Calculated properties

With rev-vdW-DF2, we obtain for the band of the O-H stretch of weakly hydrogen-bonded OH bonded to Mg and Si (one mode per cell) at the reacting site after the step Mg-O-H* + HfCl4 → Mg-O-HfCl3* + HCl (earlier: MgCp2 binds at O-H and loses Cp as CpH, then H2O replaces the grafted group's Cp with OH, releasing CpH) on α-cristobalite SiO₂(101) with a single-silanol density of 4.9 nm⁻² (1.6 nm² cell) (remark: not checked against measurements; the product may have lower forms) an infrared intensity per cell for polarization perpendicular to the surface of 200 km/mol. With binary-encounter-Bethe (BEB) theory on G0W0 levels//ωB97X-D3(BJ), we obtain for gaseous AlMe2(CH2tBu) (name: dimethyl(neopentyl)aluminium) (remark: not checked against measurements) an electron kinetic energy at the ionisation cross-section peak (E_peak) of 69 eV.